Simulation summary

| Crystal | System | Method | Remark | Phonon thermal conductivity k$_{ph}$ at room temperature for a Casimir length of 20 nm [W/m·K] | Phonon thermal conductivity k$_{ph}$ at room temperature for a Casimir length of 100 nm [W/m·K] | Phonon thermal conductivity k$_{ph}$ at room temperature for a Casimir length of 1000 nm [W/m·K] |
|---|---|---|---|---|---|---|
| 4H-silicon carbide | substitutional erbium impurity at the silicon site (ErSi), 4H structure, k site of the Si sublattice, defect charge -1, 1e20 defects per cm³, phonon-carrier scattering excluded, isotropic average | HSE06 (partly with r2SCAN force constants) + T-matrix and Boltzmann transport | the same calculation in r2SCAN missed its lab check on dopants that give free carriers; the defect's scattering is probably a little low; from a small supercell, whose images affect the defect strongly | 26.1 | 55.6 | 84.2 |